First-principles data

With r2SCAN, we obtain for Hf4Tl2C3 (space group R-3m) (no spin) a theoretical density of 12.93 g/cm^3, an E_coh per atom of 6.60 eV per atom and a D(EF) of 0.303 per eV per atom.